First-principles data

Crystal; Space group; Theory; Average distance from Sr to its 7 nearest neighbors [angstrom]
ordered Ba1.5Sr0.5Au3; Amm2; r²SCAN; 3.446